PBEsol+DMFT gives ZrTaNb6 in Amm2 (shear strain of +1.2% between the [001] and [010] directions) a largest long-lived d-shell local moment in the paramagnetic state of 0.172 μB, a maximum instantaneous local moment of a d shell of 1.755 μB and a ratio of the quasiparticle effective mass to the band mass of 1.097.